DFT results

1. I substituting for one Ti atom at a depth of 2.2 Å in Ti(0001): r2SCAN+rVV10 on rescaled rev-vdW-DF2 geometries (remark: the same calculation in rev-vdW-DF2 missed its lab check on pure metals; magnetic, but relaxed without spin; reference state: magnetic, but relaxed without spin) segregation energy relative to the equivalent site 4.5 Å below the surface (negative if this site is favored) 0.57 eV
2. a-InGaZnO (In:Ga:Zn = 5:1:6), O atom (bonded to 1 In and 3 Zn; 3.18 Å from the defect) at an O vacancy holding one H (charge -1; as H on metal; the missing O was bonded to 3 In; nearest metals In at 1.9 Å, In at 2.2 Å, In at 2.4 Å, In at 2.5 Å and Ga at 3.6 Å): LAK on r2SCAN geometries (remark: such values missed their lab check; a learned potential made the glass; it may ionize in a larger cell; metals trap two of the electrons, and in HSE06 such forms are almost never as stable as charge +1; includes a lasting rearrangement of the glass) nuclear quadrupole coupling constant C_Q of ¹⁷O -1.15 MHz
3. RuCl3⁺ formation from gas-phase RuHCl3 (e⁻ + RuHCl3 → RuCl3⁺ + H + 2e⁻): PBE0-D3(BJ)//ωB97X-D3(BJ) (remark: not checked against measurements; a ground state's spin is unsure) thermochemical threshold Eth(0 K) 11.70 eV
4. gaseous SiH3(NC4H8), name: (pyrrolidino)silane: ωB97X-D3(BJ) zero point energy (ZPE) 3.965 eV
5. InGaZnO4 quenched into the amorphous state at 270 K ps⁻¹, O atom (bonded to 1 In, 1 Ga and 2 Zn; to 2 In and 2 Zn without the defect; 3.47 Å from the defect) at an O vacancy holding one H (charge +1; as H on metal; the missing O was bonded to 1 In, 1 Ga and 2 Zn; nearest metals Ga at 1.9 Å, Zn at 2.0 Å, In at 2.1 Å, Zn at 2.6 Å and Ga at 3.5 Å): HSE06 on r2SCAN geometries (remark: such values missed their lab check; a learned potential made the glass) nuclear quadrupole coupling constant C_Q of ¹⁷O -1.96 MHz
6. bcc Mo(110)/TiN(111)/bcc Mo(110) junction with 7 atomic layers of Ti-terminated rock-salt TiN, stacking listed from the bottom, 10:9:10 coincidence supercell, up to 0.9% strain, close-packed rows aligned: PBEsol + Landauer transport (remark: the same calculation in r2SCAN missed its lab check on sharp joins of pure metals; an idealized interface) specific resistance 2.33 fΩ m², mean probability of electron backscattering at the interface 73.5 %, area-normalized Landauer conductance 0.3160 ×10¹⁵ S/m²
7. Cl substituting for Ni at the metastable form of the coincidence interface of NiAl(110) with N-terminated wurtzite AlN(000-1), Γ = 1/0.93 atoms/nm², 8:11 interface supercell, twisted by 12.4°, AlN lattice strained 3.7% and -2.7%: PBEsol (remark: not checked against measurements; an idealized interface, with no sites tried inside the AlN; the clean interface may be only metastable; the solute relaxes over 1 Å off that site) min E_seg vs. substitutional solute in bulk NiAl (E_seg < 0: segregation favored) -3.03 eV
8. polar orthorhombic hafnium(IV) oxide (Pca21), Mn substitutional on Hf: r2SCAN with HSE06 band edges (remark: a lower state may be missing; a charge may not be stable; the carriers may be the host's own; a further charge may be stable; this method missed its lab check) highest stable charge state 3 e
9. wurtzite AlN (P63mc), Sr on Al's site, charge -1: r2SCAN shortest Sr–N distance around Sr (×3) 2.29 Å, Sr–N bond-stretching stiffness for each of the 3 N atoms closest to Sr 9.1 eV/Å², Sr–N distance (4th nearest N atom) 2.36 Å, k_stretch(Sr–N) for the 4th nearest N 7.1 eV/Å²
10. GaN (gallium mononitride), Cu substitutional on Ga, charge +1, spin 3/2, about C3v symmetry, nucleus: N with 1 Cu at 1.96 Å and 3 Ga at 1.97 to 1.98 Å, 1.96 Å from the atom with the most spin, mean of 3 alike: r2SCAN on HSE06 geometries (remark: in a test radical the isotropic part was over 25% off the all-electron value) ¹⁴N isotropic hyperfine coupling constant 11.3 MHz, ¹⁴N anisotropic hyperfine constant b (A∥ = a + 2b) 4.22 MHz
11. scission of surface-bound CH3OH into surface-bound CH3 and OH on the Al/Ir termination of IrAl(110): optB88-vdW//rev-vdW-DF2 (remark: the same calculation in rev-vdW-DF2 missed its lab check) forward activation barrier from the adsorbed reactant 1.55 eV, Ea,app (from the gas-phase reactant) 0.72 eV
12. Rh (Fm-3m), jump of one host Rh atom into a neighboring Rh vacancy, 2.69 Å jump with fractional vector 0, 0.5, 0.5: RPBE (remark: not checked against measurements) forward hop barrier 1.69 eV